DFT results

| Formula | Space group | System | Functional | Remark | Computed bandgap [eV] | lab value |
|---|---|---|---|---|---|---|
| Ba2ScBiN6 | P4/mmm | +1.6% uniaxial strain along [110] | HSE06 hybrid DFT | - | 0.00 | - |
| ordered In0.25Ga0.75P0.75Sb0.25 | No. 156 | - | r2SCAN0 | doubtful | 0.86 | - |
| Al2SnO4 | No. 63 | - | HSE06 hybrid DFT | - | 2.48 | - |
| Mo3VS7Se | No. 8 | -3% uniaxial strain along [001] | rVV10 | - | 0.00 | - |
| ordered Cd0.75Zn0.25S0.75Te0.25 | No. 156 | +2% uniaxial strain along [11-20] | DFT (PBEsol) | - | 0.00 | - |
| LiSbS2 | Pnma | at 3 GPa | r2SCAN meta-GGA | - | 2.00 | - |
| cubic perovskite barium titanium oxide | - | -2.4% biaxial strain in the (001) plane | GW (G₀W₀@PBE) | - | 3.09 | unstrained BaTiO3 (Pm-3m): band gap 3.41 eV (thermal gap from high-temperature equilibrium conductivity (above 600 C), conductivity minimum vs PO2) |
| Al2Mn3Si | No. 65 | - | HSEsol | - | 0.00 | - |
| BiYO4 | No. 141 | -2.4% biaxial strain in the (001) plane, other dimensions held | HSE06 hybrid DFT | - | 2.51 | - |
| BeCd3S2Se2 | R3m | - | HSE06 hybrid DFT | - | 1.88 | - |
| CaMgO4 | P-1 | P-1 order with 58% unlike pairs | r2SCAN meta-GGA | - | 3.90 | - |
| CdMn2O4 | Imma | - | HSE06 hybrid DFT | - | 1.62 | - |
| In3CdCo4 | No. 123 | - | HSE06 hybrid DFT | - | 0.00 | - |
| Pd6NiZn | No. 123 | - | PBEsol+DMFT | - | 0.00 | - |
| HfSi5C3Ge3 | No. 156 | - | DFT-LDA | - | 0.00 | - |
| C8H6N2O2S4 | P-1 | at 0.5 GPa | HISS | - | 2.19 | - |